First-principles data

compound & symmetry & system & functional & remark & result \\
\hline
gas-phase dissociative ionization e⁻ + InMe(OSiH3) → In(OSiH3) + CH3⁺ + 2 e⁻ & - & - & r²SCAN-D4//ωB97X-D3(BJ) & not checked against measurements & thermochemical threshold energy at 0 K 10.69 eV \\
clean Si(001)-(2×1) with a subsurface Ge atom under the reaction site & - & reaction Si2H6(g) → Si2H5* + H* (dissociative adsorption) at the two atoms of one dimer (bare Si and bare Si), 2.36 nm² cell & transition-state theory on rev-vdW-DF2//r²SCAN+rVV10 & r2SCAN+rVV10 missed its lab check on barriers & log10 of the rate constant of crossing the barrier in s⁻¹ (from the adsorbed state, 800 °C) 10.5; log10 of the rate constant of crossing the barrier in s⁻¹ (from the adsorbed state, 1000 °C) 10.6 \\
freestanding monolayer 2H-WS$_{2}$ under 4% biaxial tension with one S vacancy & - & - & dielectric-dependent range-separated hybrid r²SCAN & - & most stable charge with Fermi level in mid gap 0.00 e; highest stable charge 0.00 e; lowest stable charge -1 e \\
monoclinic HfO2 & P21/c & Si on Hf's site next to interstitial O, charge -1, spin 1/2, about C1 symmetry, nucleus: O with 3 Hf at 2.09 to 2.15 Å, 4.45 Å from the atom with the most spin & PBEsol on HSE06 geometries & this charge is never the stable one & isotropic ¹⁷O hyperfine coupling a -7.13 MHz; axial ¹⁷O hyperfine coupling b (A∥ = a + 2b) -3.37 MHz; quadrupole coupling eQVzz/h of ¹⁷O 0.83 MHz; net spin on the atom (in its Voronoi cell) 0.021 electrons \\
Ti & P6$_{3}$/mmc & interstitial B (B$_{i}$), most stable site, B next to 6 Ti & DFT-r2SCAN & - & vibrational energy ħω of B in the fixed host (lowest of three modes) 69 meV; vibrational energy ħω of B in the fixed host (middle of three modes) 69 meV; vibrational energy ħω of B in the fixed host (highest of three modes) 74 meV \\
Fd-3m Ge_(1−x)As_x with x = 0.463% (2.0×10²⁰ substitutional As atoms per cm³) & - & periodic array of neutral dopants, at the undoped r2SCAN lattice, no spin-orbit coupling, conduction band edge taken at L & TASK on r²SCAN geometries & not checked against measurements & shift of the valence band edge on doping (aligned at the host's cores) -0.021 eV; spectral weight kept by the valence band edge 100 %; share of the valence band edge on As 0.3 %; shift of the conduction band edge on doping (aligned at the host's cores) -0.040 eV; spectral weight kept by the conduction band edge 98 %; share of the conduction band edge on As 1.2 % \\
wurtzite AlN with a La cation site fraction of 25% and every dopant column along c fully occupied & - & stress-free, Al36La12N48 cell & DFT-PBEsol & the same calculation in r2SCAN+rVV10 missed its lab check & optical permittivity perpendicular to c 6.23; optical permittivity along c 5.97 \\
Ta$_{2}$N & P-31m & dissolved Ti, rich limits set by the pure elements or spontaneous vacancies, ignoring other compounds & optB86b-vdW on r²SCAN geometries & not checked against measurements; a lower, disordered structure isn't counted; this route is in doubt & equilibrium activation energy of diffusion as an interstitial, from its most stable site (Ta-rich) 8.46 eV; equilibrium activation energy of diffusion as an interstitial, from its most stable site (N-rich) 10.01 eV \\